## clean cobalt (0001) surface, ordered monolayer of the phosphonic acid C6H6F9O3P (R-PO(OH)2 → RPO3H* + ½ H2, R = 1H,1H,2H,2H-perfluorohexyl), coverage 3.17 molecules nm⁻², 1 per surface cell
optB88-vdW on rev-vdW-DF2 geometries results
remark: not checked against measurements; uncertain by about 0.2 μB
m_spin(coated FM slab) − m_spin(uncoated FM slab): 0.0 μB per molecule

## bare Ni(111), ordered monolayer of the phosphonic acid C12H11O3P (R-PO(OH)2 → RPO3H* + ½ H2, R = biphenyl-4-yl), 4.81 molecules per nm², 2 per cell
r2SCAN+rVV10 on rev-vdW-DF2 geometries results
remark: not checked against measurements; uncertain by about 0.2 μB
m_spin(coated FM slab) − m_spin(uncoated FM slab): 0.2 μB per molecule